VMoP2 (10-10) surface [P-3m1, no. 164], 5.4 Å slab / r2SCAN / WF: 4.88 eV